First-principles data

Fe5Co3B4 (Cm), -0.8% biaxial strain in the (010) plane / LDA / longest distance from Co to its first shell of neighbours: 2.618 Å / strain normal to the (010) plane: 0.830 %
trigonal Ga2AlP2Sb (P3m1), in the Ga2AlP2As lattice / SCAN (remark: doubtful: the gap is so narrow that the bands may be crossed or inverted) / calculated band gap: 0.13 eV
orthorhombic TaTi3Si4 (Pmmm) / PBEsol / lattice constant a: 3.559 Å / lattice constant b: 4.321 Å / lattice constant c: 7.561 Å / density: 6.239 g/cm³ / mean distance to the nearest neighbour: 2.588 Å
cubic Ca4Al6O13 (C4A3) (I-43m), biaxial ε_∥ = -1%, (001) plane / PBE / density: 2.543 g/cm³ / mean distance to the nearest neighbour: 1.879 Å / shortest distance from Al to its first shell of neighbours: 1.767 Å / longest distance from Al to its first shell of neighbours: 1.769 Å / strain normal to the (001) plane: 1.108 %; vs measured: unstrained Ca4Al6O13 (sodalite type, I-43m): density 2.5 g/cm³ (single crystal, directly measured density)